Simulation summary

We ran DFT (r2SCAN) on CoMn (space group Pm3̄m) and found that its energy of formation is -0.15 eV/atom.